Calculated properties

Within WC, TiIrGe (space group P-6m2) is found to have a density of states within about 0.2 eV of the Fermi level of 0.678 states/eV per atom and a mean Fermi velocity of 4.152 10⁵ m/s.